With RPBE ΔSCF on r²SCAN+rVV10 geometries, we obtain for a surface Cu atom (bonded to 9 Cu, and to Si of the adsorbate; level with the adsorbate-free surface's top heavy atom; one of 2 alike) beside reacted SiH2I2 (split into H2ISi (on Cu) and I (on Cu)) on bare Cu(111) (coverage 1.14 per nm²) (remark: its lab check passed, but had no case like this; other products may be lower) an EB(Cu 2p3/2) (EF = 0, calibrated to one experimental line) of 932.81 eV and a Cu 2p3/2 binding energy shift relative to the substrate peak of 0.00 eV.